H/Ru(101̄0) adlayer, H coverage of 14.4 atoms/nm² by r²SCAN+rVV10 on rescaled rev-vdW-DF2 geometries (remark: the same calculation in rev-vdW-DF2 missed its lab check on pure metals) => average H binding energy per atom relative to gas-phase ½ H₂, negative when exothermic -0.61 eV
one lead atom on an unsupported 1T-HfSe₂ monolayer with two selenium vacancies, one on each side, at the closest possible distance, as adsorbed by r²SCAN+rVV10 (remark: this method missed its lab check) => out-of-plane distance from the center plane of the sheet 2.32 Å
amorphous indium zinc oxide with an atomic In:Zn ratio of 5:1, In atom (bonded to 6 O; 3.23 Å from the defect) at an O vacancy (charge +2; the missing O was bonded to 1 In and 2 Zn; nearest metals In at 2.2 Å, Zn at 2.3 Å, Zn at 2.5 Å, In at 3.2 Å and In at 3.7 Å) by r2SCAN (remark: not checked against measurements; a learned potential made the glass; without the cell's charged background, about 0.2 eV higher per unit of positive charge; with the core hole its sign may differ) => In 1s binding energy shift in the initial-state approximation, relative to the In mean in the pristine film -0.19 eV, initial-state In 1s core-level shift (CLS) from the same atom's binding energy in the pristine structure -0.37 eV
Al grain boundary diffusion along the Σ9 (221)[11̄0] symmetric tilt boundary in fcc Rh by r2SCAN (remark: this method missed its lab check) => migration energy of the Al–vacancy pair on Rh sites along [11̄0] 0.92 eV, migration energy of the Al–vacancy pair on Rh sites along [114̄] 0.99 eV, E_m^[11̄0] (Al interstitial/interstitialcy) 0.76 eV, E_m^[114̄] (Al interstitial/interstitialcy) 2.14 eV
amorphous indium zinc oxide with an atomic In:Zn ratio of 2:1, Zn atom (bonded to 5 O; 3.08 Å from the defect) at an O vacancy holding one H (charge -1; as H on metal; the missing O was bonded to 4 In; nearest metals In at 2.0 Å, In at 2.2 Å, In at 2.3 Å, In at 2.6 Å and Zn at 3.5 Å) by LAK on r²SCAN geometries (remark: such values missed their lab check; a learned potential made the glass; it may ionize in a larger cell; metals trap two of the electrons, and in HSE06 such forms are almost never as stable as charge +1) => zinc-67 quadrupolar coupling C_Q 23.3 MHz
reaction of the SiO₂ model cluster Si(OSiH₃)₃-OSiH₃ with two molecules of HF in water that breaks the Si–O bond, 3 more waters included explicitly, 1 mol dm⁻³ etchant with its components already associated, proceeds associatively by r²SCAN-D4/SMD//B3LYP-D4 (remark: this method missed its lab check; in ωB97M-V/SMD it lies below a neighboring minimum, so is no barrier from that side) => G(TS2) − G(separated reactants) for H transfer at 25 °C 49.4 kJ/mol
unterminated a-InGaZnO₄ slab, etch step (*Br)(*O)2ZnBr → the surface without it + ZnBr2(g) (ZnBr2 leaving; once the site has reacted with 2 HBr), at the Zn that starts bonded to O at 1.92, O at 2.03, Br at 2.33 and Br at 2.63 Å, whose 1.92 Å bond breaks, whose 2.03 Å bond breaks, 1.16 nm² cell by HSE06-D3(BJ)//r²SCAN+rVV10 (remark: one patch of a glass that a learned potential made; other bonds change too) => calculated E_LUMO − E_HOMO of the reacted thin slab (surface states counted, any gas product removed) 2.77 eV, vacuum-referenced energy of the slab's highest occupied state after reaction and desorption of any volatile product -7.69 eV, position of the slab's lowest empty electronic level after the step and loss of any gaseous product (vacuum level set to zero) -4.92 eV
B- and P-doped silica glass with B:P:Si = 3:2:14 (simulated as Si₂₈B₆P₄O₇₅), reaction P-O + H2S → P-SH + H-O of one molecule with one P-O bond, attack on P in one PO4 unit, breaking a representative 1.56 Å bond to the O that bridges 1 P and 1 Si at 134° by PBE0-D3(BJ) on r²SCAN+rVV10 geometries (remark: the glass is a bond-switching model) => calculated band gap at Γ of the host cell before the molecule is added 7.73 eV, calculated band gap E_g of the simulation cell (Γ point, pre-reactive complex) 5.76 eV, calculated cell bandgap at the Γ point after the reaction 6.58 eV
the aqueous conversion of [Fe(CH2N5)2(H2O)4] (octahedral, quintet, ligand bound by 2 ring N) to [Fe(CH2N5)(CH3N5)(OH)(H2O)2] (trigonal bipyramidal, quintet, ligand bound by 2 ring N, protonated at ring N), balanced by liquid water; ligand, in any protonation state: 5-aminotetrazolate by r²SCAN-D4/SMD//B3LYP-D4 with no outer waters (remark: not checked against measurements) => standard-state Gibbs free energy change (25 °C) 3.3 kJ/mol
CH₃C(CH)(CH₂)NH₂/Pt(111) adsorption system by r²SCAN+rVV10//rev-vdW-DF2 (remark: the same calculation in rev-vdW-DF2 missed its lab check) => E_form (ref. CH₄(g), NH₃(g), H₂(g)) 2.78 eV
α-cristobalite SiO₂(101) with a single-silanol density of 4.9 nm⁻², reaction Y-O-H* + AlMe3 → Y-O-AlMe2* + CH4 (next cycle's ligand exchange; following O-H* + YCp3 → O-Y(C5H5)2* + CpH and then O-Y(C5H5)2* + H2O → O-Y(C5H5)(OH)* + CpH and then O-Y(C5H5)(OH)* + H2O → O-Y(OH)2* + CpH; the grafted Y is bonded to three O and one OH of the surface), calculated in a cell of 1.63 square nanometers by transition-state theory on rev-vdW-DF2//r²SCAN+rVV10 (remark: r2SCAN+rVV10 missed its lab check on barriers; a surface group had already gained or lost an atom, unlike in the equation; the starting fragment isn't quite the equation's) => log_10 k(100 °C) for barrier crossing by the adsorbed reactant (k in s⁻¹) -0.5, log_10 k(200 °C) for barrier crossing by the adsorbed reactant (k in s⁻¹) 2.4, log_10 k(300 °C) for barrier crossing by the adsorbed reactant (k in s⁻¹) 4.2, log_10 k(400 °C) for barrier crossing by the adsorbed reactant (k in s⁻¹) 5.5
clean Ir(111) surface, C atom (bonded to H and 2 C, and to Ir of the surface; one of 3 alike) of intact adsorbed pyridine, areal coverage of 0.98 per square nanometer by PBEsol ΔSCF on r²SCAN+rVV10 geometries (remark: not checked against measurements) => core-level C 1s binding-energy shift (relative to C bonded to H and 2 C in gaseous pyridine, a mean over 3 such atoms, after adding the adsorbate-free surface's work function) -0.91 eV
reaction AlH(dmap)* → AlH* + dmap* on Al/Cu-terminated θ-CuAl2(101), dmap: 1-dimethylamino-2-propoxide by harmonic transition-state theory on r²SCAN+rVV10//rev-vdW-DF2 (remark: the same calculation in rev-vdW-DF2 missed its lab check on barriers; the surface itself rearranges; DFT didn't follow the whole path) => base-10 logarithm of the forward reaction rate constant in s⁻¹ at 200 °C -1.6, base-10 logarithm of the forward reaction rate constant in s⁻¹ at 300 °C 0.8, base-10 logarithm of the forward reaction rate constant in s⁻¹ at 400 °C 2.5, log10(k_rev/s⁻¹) at 300 °C, per site at unit coverages 6.3
SiH₃N(CH₃)₂/CoSi₂(111) (Si termination, CH₂CHCH₂ precoverage 6.3 nm⁻²), 1.12 nm² of surface per periodic cell by rev-vdW-DF2 (remark: the surface itself rearranges; the search may have missed a lower arrangement of the layer) => net Bader charge of the adsorbate 0.00 e, Δφ on adsorption -0.08 eV, upper end of the adsorbate's harmonic vibrational spectrum 3009 cm^-1
CH₂CHCHCH₂* → CH₂CHCHCH* + H* on Hf/N-terminated HfN(100) by harmonic transition-state theory on optB88-vdW//rev-vdW-DF2 (remark: the same calculation in rev-vdW-DF2 missed its lab check on barriers) => base-10 logarithm of the forward reaction rate constant in s⁻¹ at 200 °C -3.6, base-10 logarithm of the forward reaction rate constant in s⁻¹ at 300 °C -0.7, base-10 logarithm of the forward reaction rate constant in s⁻¹ at 400 °C 1.4, log10(k_rev/s⁻¹) at 300 °C, per site at unit coverages 4.3, log10 of the reactive sticking probability at 300 °C 0.0
gaseous PbBr3, name: lead tribromide by G0W0@ωB97X-D3(BJ)//ωB97X-D3(BJ) (remark: not checked against measurements) => vertical ionization energy from occupied level 1 (counted from the HOMO, degenerate levels as one) 9.5 eV, vertical ionization energy from occupied level 2 (counted from the HOMO, degenerate levels as one) 10.9 eV, vertical ionization energy from occupied level 3 (counted from the HOMO, degenerate levels as one) 11.2 eV, vertical ionization energy from occupied level 4 (counted from the HOMO, degenerate levels as one) 11.4 eV, vertical ionization energy from occupied level 5 (counted from the HOMO, degenerate levels as one) 11.7 eV, vertical ionization energy from occupied level 6 (counted from the HOMO, degenerate levels as one) 12.0 eV
gaseous c-C5F8, name: octafluorocyclopentene by G0W0@ωB97X-D3(BJ)//ωB97X-D3(BJ) (remark: not checked against measurements) => vertical ionization energy from occupied level 13 (counted from the HOMO, degenerate levels as one) 20.5 eV, vertical ionization energy from occupied level 14 (counted from the HOMO, degenerate levels as one) 20.9 eV, vertical ionization energy from occupied level 15 (counted from the HOMO, degenerate levels as one) 21.4 eV, vertical ionization energy from occupied level 16 (counted from the HOMO, degenerate levels as one) 22.3 eV, vertical ionization energy from occupied level 17 (counted from the HOMO, degenerate levels as one) 22.7 eV, vertical ionization energy from occupied level 18 (counted from the HOMO, degenerate levels as one) 25.2 eV
w-AlN, manganese atom occupying an aluminum lattice site (Mn_{Al}), net magnetization 3 μB (q = +1), 4 μB (q = 0) by DD-r²SCAN (remark: from an extrapolated curve; such barriers missed their lab check, and real ones can be far lower) => ΔE_b for hole capture, q = 0 (classical, from potential energy curves along the configuration coordinate) 0.32 eV
pristine anatase TiO₂(001), etch step HCl(g) → Cl (on 1 Ti) + H (on 1 O), with the surface's Ti-O parted (HCl splitting its H-Cl bond, starting over Ti and O), simulation cell with a 1.28 nm² cross-section parallel to the surface by RPBE//r²SCAN+rVV10 (remark: not checked against measurements; the surface is metastable, as it has a lower form) => reaction energy referenced to the separated reactants -1.65 eV
clean AlSb(110), reaction AsH3(g) → AsH2* + H* (dissociative adsorption; AsH2 goes to the Al atom and H to the Sb atom) at two bonded surface atoms (bare Al and bare Sb), 1.61 nm² cell by transition-state theory on r²SCAN+rVV10 (remark: this method missed its lab check on barriers; a higher saddle may lie on the way) => log10 of the reaction rate per free site in s⁻¹ from the gas at 1 Torr and 400 °C 1.1, log10 of the reaction rate per free site in s⁻¹ from the gas at 1 Torr and 550 °C 1.5, log10 of the reaction rate per free site in s⁻¹ from the gas at 1 Torr and 700 °C 1.7, base-10 logarithm of the rate constant (s⁻¹) at 400 °C, with the adsorbed state as the initial state 5.8, base-10 logarithm of the rate constant (s⁻¹) at 550 °C, with the adsorbed state as the initial state 7.0, base-10 logarithm of the rate constant (s⁻¹) at 700 °C, with the adsorbed state as the initial state 7.9
sphalerite ZnTe, iron atom occupying a zinc lattice site (Fe_{Zn}), neutral defect with 4 unpaired electrons, concentration 1 × 10²⁰ cm⁻³ by r²SCAN + T-matrix and Boltzmann transport (remark: this method missed its lab check; leaves out scattering by the defect's spin or reorientation) => average defect scattering rate of 0.5 THz phonons from the force-constant difference alone 0.024 ns⁻¹, average defect scattering rate of 1 THz phonons from the force-constant difference alone 0.56 ns⁻¹, average defect scattering rate of 1.5 THz phonons from the force-constant difference alone 5.2 ns⁻¹, average defect scattering rate of 2 THz phonons from the force-constant difference alone 6.1 ns⁻¹
hexagonal La₂O₃ with a bare (0001) surface, surface O atom (bonded to 4 La; 1.0 Å below the adsorbate-free surface's top heavy atom) beside reacted SiH2Cl2 (split into ClH2Si (on La and O) and Cl (on La)), areal coverage of 0.83 per square nanometer by r²SCAN ΔSCF on r²SCAN+rVV10 geometries (remark: its lab check passed, but had no case like this; the substrate's O line converged slowly; other products may be lower) => O 1s initial-state shift vs. the substrate line -0.31 eV
TiSi2 (space group P6222), C40 structure, in tension along [0001], other stresses relaxed by r2SCAN (remark: past the first instability in r2SCAN) => effective elastic modulus of the slowest sound wave at tensile strain ε = 12.5% 55.9 GPa, effective elastic modulus of the slowest sound wave at tensile strain ε = 15% 47.2 GPa, effective elastic modulus of the slowest sound wave at tensile strain ε = 17.5% 23.6 GPa
otherwise H-covered Ge(001)-2×1, reaction C3H7* → H* + C3H6(g) (β-hydride elimination; the group's β H atom goes to the Ge atom that bore the alkyl) at the two atoms of one dimer (Ge-C3H7 and Ge-H), 2.56 nm² cell by HSE06-D3(BJ)//r²SCAN+rVV10 (remark: not checked against measurements) => energy change of reaction, final state = separated products 1.60 eV, ΔE(ads. products), pre-desorption reaction energy 1.29 eV, E_des of the gaseous product 0.31 eV